Computed values

Ba3Lu2UO9 (space group P-3m1) / r2SCAN / mean Bader atomic volume of barium 24.0 Å^3 / mean Bader atomic volume of lutetium 11.4 Å^3 / mean Bader atomic volume of uranium 13.7 Å^3 / mean Bader atomic volume of oxygen 14.7 Å^3
HfK4S4 (space group P-1, No. 2) / r²SCAN+rVV10 / mean Bader atomic volume of potassium 22.6 Å^3 / mean Bader atomic volume of hafnium 15.2 Å^3 / mean Bader atomic volume of sulfur 41.7 Å^3
Ir9Co4Nb11 (space group Cmmm, No. 65) / r2SCAN / mean Bader atomic volume of niobium 12.5 Å^3 / mean Bader atomic volume of cobalt 12.5 Å^3 / mean Bader atomic volume of iridium 19.6 Å^3
Cu3GeO4 (space group Pmn21, No. 31) / r²SCAN+U / mean Bader atomic volume of copper 11.7 Å^3 / mean Bader atomic volume of germanium 7.8 Å^3 / mean Bader atomic volume of oxygen 12.4 Å^3
MgRhAl3 (space group Pnma) / r2SCAN / mean Bader atomic volume of magnesium 7.2 Å^3 / mean Bader atomic volume of rhodium 35.8 Å^3 / mean Bader atomic volume of aluminum 14.1 Å^3
NaCrPu2N4 (space group Cmcm) / r2SCAN / mean Bader atomic volume of sodium 10.6 Å^3 / mean Bader atomic volume of chromium 10.3 Å^3 / mean Bader atomic volume of plutonium 17.9 Å^3 / mean Bader atomic volume of nitrogen 16.5 Å^3
SrAu5Si2Bi (space group P4/mmm) / r2SCAN / mean Bader atomic volume of strontium 21.4 Å^3 / mean Bader atomic volume of gold 28.7 Å^3 / mean Bader atomic volume of silicon 12.7 Å^3 / mean Bader atomic volume of bismuth 24.3 Å^3
Mn5(HPO4)2(PO4)2·4H2O (space group C2/c, No. 15) / r²SCAN+U / mean Bader atomic volume of manganese 10.3 Å^3 / mean Bader atomic volume of hydrogen 1.5 Å^3 / mean Bader atomic volume of phosphorus 2.8 Å^3 / mean Bader atomic volume of oxygen 15.1 Å^3
C13H9N5O2 (space group P-1, No. 2) / r²SCAN+rVV10 / mean Bader atomic volume of carbon 10.1 Å^3 / mean Bader atomic volume of hydrogen 5.9 Å^3 / mean Bader atomic volume of oxygen 16.2 Å^3 / mean Bader atomic volume of nitrogen 11.7 Å^3
PtY4Se3 (space group I4/mmm, No. 139) / r2SCAN / mean Bader atomic volume of yttrium 15.8 Å^3 / mean Bader atomic volume of platinum 36.7 Å^3 / mean Bader atomic volume of selenium 31.6 Å^3
SmNiSi3 (space group Cmmm) / r2SCAN / mean Bader atomic volume of samarium 17.3 Å^3 / mean Bader atomic volume of nickel 14.5 Å^3 / mean Bader atomic volume of silicon 17.3 Å^3
Ni7MgSb2 (space group I4/mmm, No. 139) / r2SCAN / mean Bader atomic volume of magnesium 4.8 Å^3 / mean Bader atomic volume of nickel 13.6 Å^3 / mean Bader atomic volume of antimony 20.0 Å^3